According to transition-state theory on rev-vdW-DF2//r²SCAN+rVV10, the reaction NH3 → NH2* + H* (dissociative adsorption) on Ru(0001)-(2×2)-O surface (0.25 ML, hcp sites) (1.01 nm² cell) (remark: r2SCAN+rVV10 missed its lab check on barriers) has a decadic logarithm of the rate per available site in 1/s, from the gas phase over the barrier, at 1 Torr and 400 °C of 3.0, a log10 k_ads→TS (k in s⁻¹) at 100 °C of -5.3, a log10 k_ads→TS (k in s⁻¹) at 200 °C of -1.2, a log10 k_ads→TS (k in s⁻¹) at 300 °C of 1.4 and a log10 k_ads→TS (k in s⁻¹) at 400 °C of 3.3.

According to transition-state theory on r²SCAN+rVV10, the reaction O-H* + HfI4 → O-HfI3* + HI (first ligand exchange) on α-cristobalite SiO2(101) terminated by 4.9 non-geminal single silanol groups per nm² (1.63 nm² cell) (remark: this method missed its lab check on barriers; a lower path may exist; the products lie above the transition state) has a decadic logarithm of the rate per available site in 1/s, from the gas phase over the barrier, at 1 Torr and 400 °C of 3.6, a log10 k_ads→TS (k in s⁻¹) at 100 °C of 7.7, a log10 k_ads→TS (k in s⁻¹) at 200 °C of 8.6, a log10 k_ads→TS (k in s⁻¹) at 300 °C of 9.2 and a log10 k_ads→TS (k in s⁻¹) at 400 °C of 9.6.

At the PBEsol on rescaled r²SCAN geometries level, oxygen trapped by the titanium vacancy in titanium nitride (Fm-3m) (O next to 3 Ti and 4 N) (remark: not checked against measurements) shows a binding energy E_b between the vacancy and the O interstitial (zero-point vibrations omitted, positive if binding is favourable) of 0.88 eV and a trapping energy of interstitial oxygen at the vacancy (positive if trapping is favourable, including r2SCAN zero-point energy) of 0.90 eV.

According to optB88-vdW on rev-vdW-DF2 geometries, an ordered monolayer of the amine C8H19N (R-NH2 → RNH2*, R = octyl) on clean monoclinic HfO2(-111) (4.58 molecules per nm², 2 per cell) (remark: this kind of calculation missed its lab check; such changes were mostly too negative) has a change in work function after coating, taken as the vacuum-level step with band bending neglected of -2.73 eV.

At the scalar-relativistic r²SCAN level, the Al + P system (two neutral atoms in free space) (lowest electronic state found, head-on collision, by centre-of-mass energy) (remark: not checked against measurements) shows a r_min(E = 1 eV) of 1.679 Å, a r_min(E = 3 eV) of 1.581 Å, a r_min(E = 10 eV) of 1.395 Å, a r_min(E = 30 eV) of 1.142 Å, a r_min(E = 100 eV) of 0.833 Å and a r_min(E = 300 eV) of 0.605 Å.

According to LAK + defect scattering theory, Ru on Al's site in Al3Nb (I4/mmm) (the 2b Al site, D022 structure) (remark: not checked against measurements; only the initial slope, as a whole at.% may add far less) has an average residual resistivity per at.% over crystal directions, dilute limit of 221 μΩ cm per at.%.

At the r2SCAN level, an oxygen self-interstitial (O_i) in corundum (alumina) (charge 0, C2 symmetry, atom: the defect's O, with 1 O and 3 Al as neighbours) shows a maximum eigenvalue of the atom's 3×3 on-site Hessian block (all other atoms frozen) of 33.2 eV/Å², an on-site force constant along the intermediate principal axis (all other atoms fixed) of 16.5 eV/Å² and an on-site IFC (softest axis, other atoms fixed) of 10.8 eV/Å².

At the rev-vdW-DF2 level, O-precovered Mo(110) (10.7 O per nm²) with adsorbed HCO (1.12 nm² cell) (remark: the layer has a lower arrangement that the search missed) shows a d(C_ads–Mo_surf), shortest of 2.11 Å, a d(O_ads–Mo_surf), shortest of 2.16 Å, a r(C–H) within the adsorbate of 1.10 Å and a r(C–O) within the adsorbate of 1.38 Å.

According to PBE0-D3(BJ), gaseous Si(nBu)F3 has a dipole moment of 2.78 D, a HOMO level of -9.17 eV, a computed E_gap (HOMO-LUMO) of 8.87 eV, a zero point energy of 347.2 kJ/mol, a standard absolute molar entropy, 298 K of 409 J/(mol K) and a harmonic wavenumber of the strongest infrared band of 963 cm⁻¹.

At the scalar-relativistic Hartree-Fock level, the Y + Lu system (two neutral atoms in free space) (lowest electronic state found, head-on collision, by centre-of-mass energy) (remark: not checked against measurements) shows a r_min(E = 1000 eV) of 0.690 Å and a r_min(E = 3000 eV) of 0.511 Å.

At the RPBE//rev-vdW-DF2 level, SiHI3 adsorbed on Si-terminated Mo3Si(110) (remark: the same calculation in rev-vdW-DF2 missed its lab check on binding energies) shows a harmonic Gibbs free energy of adsorption at 10 Pa and 200 °C of 0.64 eV, a harmonic Gibbs free energy of adsorption at 10 Pa and 300 °C of 0.91 eV and a harmonic Gibbs free energy of adsorption at 10 Pa and 400 °C of 1.17 eV.

According to LAK on r²SCAN geometries, monoclinic β-Ga2O3 (C2/m) with 2.78% of the O atoms replaced by F (1.6×10²¹ cm⁻³) (periodic array of neutral dopants, site beside 3 Ga (1 of them tetrahedral), at the undoped r2SCAN lattice, site symmetry m, no spin-orbit coupling) (remark: not checked against measurements; another form is close in energy, and other methods may prefer it) has a Fermi energy measured from the bottom of the conduction band in the dopant-free host with as many added electrons and a uniform neutralizing background of 1.343 eV.